Simulation summary

* AlSr$_3$O$_4$F (I4/mcm), face: (0 0 1): r2SCAN, with faces that a learned potential relaxed and DFT didn't E$_{form}$ of a 5 nm particle from MLFF-relaxed slabs not re-relaxed in DFT -3.231 eV/atom
* La$_3$Li$_2$C (I4/mmm), face: (0 0 1): r2SCAN, with faces that a learned potential relaxed and DFT didn't E$_{form}$ of a 5 nm particle from MLFF-relaxed slabs not re-relaxed in DFT 0.164 eV/atom
* V$_{13}$Cs$_3$O$_{28}$F$_{12}$ (I$\bar{4}$3m): r2SCAN, with faces that a learned potential relaxed and DFT didn't E$_{form}$ of a 5 nm particle from MLFF-relaxed slabs not re-relaxed in DFT -2.640 eV/atom
* GaHf$_4$C$_3$ (R$\bar{3}$m): r2SCAN, with faces that a learned potential relaxed and DFT didn't E$_{form}$ of a 5 nm particle from MLFF-relaxed slabs not re-relaxed in DFT -0.715 eV/atom